Computed values

compound	space group	theory	result
Co2Pt3Ni3	Pmmm	GGA-PBE	net spin moment 0.87 μB per atom
tetragonal ordered Hf0.25Zr0.5Ti0.25Se2	P-4m2, #115	PBEsol+U	V/N 22.7 A^3/atom